| Crystal | Symmetry | Case | Method | Remark | Result |
|---|---|---|---|---|---|
| H at an interstitial site in amorphous InGaZnO<sub>4</sub> formed by cooling at 3 K/ps | - | structure 2, 168 atoms per cell, E<sub>F</sub> = E<sub>C</sub>, μ = ½E(H<sub>2</sub>) | HISS | a learned potential made the glass; not checked against measurements | formation energy of the energetically most favourable site, charge +1 -0.58 eV; formation energy E<sub>f</sub> at the most favorable site for charge -1, with the -1 state restricted to the hydride 0.46 eV; formation energy of the charge -1 defect at its most stable site as an OH group with two electrons trapped alongside 0.25 eV |
| monoclinic HfO<sub>2</sub> (P21/c) alloyed with Si at 18.8% of the metal sites | - | unstressed, disorder represented by a single Hf<sub>26</sub>Si<sub>6</sub>O<sub>64</sub> quasirandom cell | HSE06 hybrid DFT | not checked against measurements; the monoclinic phase is strongly distorted | calculated energy gap (counting any defect levels) 5.42 eV |
| Ru adatom on Ir(110) | - | - | transition-state theory on RPBE with PBEsol's prefactor | the same calculation in r2SCAN+rVV10 missed its lab check on barriers; functionals disagree on its spin | single-path hopping rate in the second most favourable direction at 25 °C 6.6e-12 s⁻¹; single-path hopping rate in the second most favourable direction at 100 °C 3.1e-07 s⁻¹; single-path hopping rate in the second most favourable direction at 250 °C 0.067 s⁻¹; single-path hopping rate in the second most favourable direction at 400 °C 60 s⁻¹ |
| dissociation of adsorbed CH<sub>2</sub>C into CHC* and H* on Al-terminated Al<sub>3</sub>Ta(110) | - | - | harmonic transition-state theory on optB88-vdW//rev-vdW-DF2 | the same calculation in rev-vdW-DF2 missed its lab check on barriers | base-10 logarithm of the forward reaction rate constant in s⁻¹ at 200 °C 1.0; base-10 logarithm of the forward reaction rate constant in s⁻¹ at 300 °C 3.1; base-10 logarithm of the forward reaction rate constant in s⁻¹ at 400 °C 4.7; log10(k<sub>rev</sub>/s⁻¹) at 300 °C, per site at unit coverages 8.9 |
| monoclinic HfO2 | P21/c | Na on Hf's site, net spin 3 μB at charge +2 and 2 μB at charge +1 | HSE06 hybrid DFT | the spin is unsure; the same atoms are lower as another defect; the host itself traps this carrier about as well | (2+/1+) defect level above the top of the valence band 0.42 eV; (2+/1+) defect level below the bottom of the conduction band 5.30 eV |
| rhodium | Fm-3m, no. 225 | isolated 0.4 nm thick (110) slab, number of atomic layers N = 3 | PBEsol + non-self-consistent spin-orbit coupling on rescaled r2SCAN geometries | functionals differ widely on its moments; run without spin, though it may be magnetic | density of states at the Fermi level 2.28 states/(eV atom) |
| monoclinic ZrO<sub>2</sub> (P21/c) | - | +3% biaxial strain relative to the polar phase's (111) plane, lowest-energy orientation for this phase | r2SCAN+rVV10 | not checked against measurements | one third of the trace of the static dielectric tensor at fixed strain 21.5; static permittivity normal to the film at fixed strain, with its long axis at about 55° to the film's normal, its twofold axis at about 55° to the film's normal and the normal within its obtuse angle 21.7; tr(ε<sub>∞</sub>)/3 5.02; minimum principal static dielectric constant (clamped, constant strain) 17.7; second-largest principal static permittivity at constant strain 22.6; ε<sub>max</sub>^S (static, largest principal value) 24.3 |
| Pt(MeCp)Me3 adsorbed on Ru(0001), with a quarter layer of O in hcp hollows (2×2) | - | coverage 0.99 per nm², intact | r2SCAN+rVV10 | partly dissociated, with a bond stretched by over 18% | minimum C-Ru distance between adsorbate C and surface Ru 2.21 Å; minimum Pt-O distance between adsorbate Pt and surface O 2.27 Å; minimum H-Ru distance between adsorbate H and surface Ru 1.91 Å; largest change in Pt-C bond length on adsorption 1.461 Å; maximum adsorption-induced C–C bond length change 0.060 Å; largest change in C-H bond length on adsorption 0.047 Å |
| gas-phase dissociation Ta(NtBu)H⁺ → TaH + NtBu⁺ (rearranged) | - | - | ωB97M-V//ωB97X-D3(BJ) | not checked against measurements; unsure, as CCSD(T) disagrees; a ground state's spin is unsure | D(0 K) 5.09 eV |
| H_i in the interfacial region of Si<sub>3</sub>N<sub>4</sub> on Si(001) | - | 1.0 Å into Si from interface 1, 1 N bond(s) at q = +1, 1 Si bond(s) at q = -1 | HSE06 hybrid DFT | one site in one model; a metastable level; this method missed its lab check | Fermi energy relative to the Si VBM at which charge states 0 and -1 are equally stable 0.51 eV; thermodynamic transition level (0/-1), energy below the conduction band minimum of Si 0.61 eV; (0/-1) charge transition level above the VBM of amorphous Si<sub>3</sub>N<sub>4</sub> 2.03 eV; E<sub>CBM</sub>(a-Si<sub>3</sub>N<sub>4</sub>) − ε(0/-1) 2.41 eV |
| otherwise H-covered Si(001)-2×1 | - | reaction SiF4(g) → SiF3* + F* (dissociative adsorption) at the two atoms of one dimer (bare Si and bare Si), 2.36 nm² cell | RPBE//r2SCAN+rVV10 | not checked against measurements | ΔE<sub>ads</sub> of the pre-reaction complex (negative when bound) 0.17 eV; final-state energy referenced to the separated reactants -1.47 eV |
| gaseous Mo(NtBu)Br2⁻ | - | quartet, anion of: dibromo(tert-butylimido)molybdenum | ωB97X-D3(BJ) | a ground state's spin is unsure | Hirshfeld partial charge on molybdenum 0.32 e; Hirshfeld (stockholder) charge of the t-BuN moiety -0.45 e; Hirshfeld (stockholder) charge of each Br atom -0.44 e; Hirshfeld N<sub>α</sub> − N<sub>β</sub> for the Mo atom 2.71; Hirshfeld spin population on the NtBu ligand 0.05; Hirshfeld spin on each Br 0.12 |
| SiH<sub>3</sub>F/CoSi(100) with mixed Co/Si termination | - | - | RPBE//rev-vdW-DF2 | the same calculation in rev-vdW-DF2 missed its lab check on binding energies; some starts fell apart, so it may be short-lived | ΔG<sub>ads</sub> (harmonic approximation, 200 °C, 10 Pa) 0.53 eV; ΔG<sub>ads</sub> (harmonic approximation, 300 °C, 10 Pa) 0.77 eV; ΔG<sub>ads</sub> (harmonic approximation, 400 °C, 10 Pa) 1.00 eV |
| a-Ga<sub>2</sub>O<sub>3</sub> | - | O atom (bonded to 3 Ga; 2.70 Å from the defect) at interstitial H (charge -1; as H on metal; nearest metals Ga at 1.6 Å, Ga at 1.9 Å, Ga at 2.8 Å, Ga at 2.9 Å and Ga at 2.9 Å) | r2SCAN meta-GGA | not checked against measurements; a learned potential made the glass; usually not the lowest form at this charge; without the cell's charged background, about 0.2 eV higher per unit of positive charge; with the core hole its sign may differ | O 1s binding energy shift in the initial-state approximation, relative to the O mean in the pristine film 0.03 eV; ΔE<sub>B</sub>(O 1s, initial state) with respect to the same site in the defect-free cell -0.16 eV |
| CHCHCC* on Si-terminated PtSi(011) (setting with b < a < c) | - | - | rev-vdW-DF2 | this method missed its lab check | ΔE<sub>form</sub> (ref. CH<sub>4</sub>(g) and H<sub>2</sub>(g)) 5.73 eV |
| amorphous oxide with a metal composition of In:Ga:Zn = 1:3:6 | - | O atom (bonded to 1 In, 1 Ga and 1 Zn; 3.23 Å from the defect) at an O vacancy (charge +2; the missing O was bonded to 4 Zn; nearest metals Zn at 2.2 Å, Zn at 2.3 Å, Zn at 2.5 Å, Zn at 2.6 Å and Zn at 2.7 Å) | r2SCAN meta-GGA | such values missed their lab check; a learned potential made the glass | oxygen-17 quadrupolar coupling C_Q 4.33 MHz; quadrupole asymmetry parameter η 0.77 |